First-principles data

- Ti₃MoSi₂C₆ [C2], neutral vacancy on the Si sublattice (V_Si), 36-atom simulation cell, with respect to the elemental phases: PET-OMat-S (machine-learned potential) formation energy 3.31 eV
- B19 WIr(001) surface, d_slab = 19.4 Å: PBEsol density of states within about 0.2 eV of the Fermi level 0.759 states/eV per atom
- rock-salt ZrN [Fm-3m], (110) surface, 4.9 Å film: PBE work function 3.16 eV [measured: ZrN (Fm-3m): work function = 3.9 eV]
- Cs₃BrI₂ [Cmmm], neutral vacancy on the I sublattice (V_I), 24-atom simulation cell, with respect to the elemental phases: PBEsol formation energy 3.78 eV
- β-lead(II) oxide [Pbcm], Pb-site Al (Al_Pb), substituted fraction x = 1/16: rVV10 lattice constant a 5.876 Å, lattice constant b 5.461 Å, lattice constant c 4.881 Å, mean distance from the doped site to its 4 nearest neighbours 1.817 Å, change in volume per atom -1.995 %
- ordered Hf₀.₅Ti₀.₅TaO₄ [I4/mmm]: r²SCAN largest spin moment on one atom 1.061 μB
- CaAlAs [P3m1], neutral vacancy on the As sublattice (V_As), 27-atom simulation cell, with respect to the elemental phases: LAK (remark: doubtful: it includes the strain energy of another functional's geometry) formation energy 2.68 eV
- NiPt₃Si₄ [Pm]: PET-OMat-S (machine-learned potential) shear modulus (Hill average) 63.95 GPa, Young's modulus (Hill average) 170.5 GPa, Poisson's ratio (Hill average) 0.333
- GeSi3 [P3m1]: r²SCAN lattice constant a 3.866 Å, lattice constant c 6.391 Å
- TaWMo₂Se₈ [Pmm2], neutral vacancy on the Se sublattice (V_Se) (site 1 of 4), cell size N_atoms = 24: rSCAN density of states within about 0.4 eV of the Fermi level 0.328 states/eV per atom
- calcite-type BLuO3, Zn substituting for B, 16.7% Zn substitution: revPBE (remark: doubtful) net spin moment of the cell 1 μB
- In₃P₂As [P3m1]: PBE volume 27.3 Å³ per atom